Simulation summary

At the an optimally tuned hybrid (PBE-based) level, chalcopyrite AgAlS2 (No. 122) shows a tuned share of exact exchange at short range of 32.2 % and a spread of the Wannier function that it's tuned on of 2.08 Å².
According to an optimally tuned hybrid (PBE-based), O6RhSc3 (No. 206) has a tuned share of exact exchange at short range of 18.8 % and a spread of the Wannier function that it's tuned on of 2.86 Å².
According to an optimally tuned hybrid (PBE-based), Ti7SiO16 (Pc) has a tuned share of exact exchange at short range of 24.2 % and a spread of the Wannier function that it's tuned on of 1.01 Å².
According to an optimally tuned hybrid (PBE-based), Bi8In3Nb4O28Sb (No. 10) has a tuned share of exact exchange at short range of 20.1 % and a spread of the Wannier function that it's tuned on of 8.23 Å².
According to an optimally tuned hybrid (PBE-based), Ruddlesden-Popper Sr2TiO4 (I4/mmm) has a tuned share of exact exchange at short range of 23.1 % and a spread of the Wannier function that it's tuned on of 1.34 Å².
At the an optimally tuned hybrid (PBE-based) level, LiCuCl4 (P21/c) shows a tuned share of exact exchange at short range of 37.0 % and a spread of the Wannier function that it's tuned on of 1.26 Å².
At the an optimally tuned hybrid (PBE-based) level, Ca3MoO6 (No. 148) shows a tuned share of exact exchange at short range of 21.6 % and a spread of the Wannier function that it's tuned on of 1.19 Å².
At the an optimally tuned hybrid (PBE-based) level, Ag4O5Te (No. 15) shows a tuned share of exact exchange at short range of 41.0 % and a spread of the Wannier function that it's tuned on of 0.71 Å².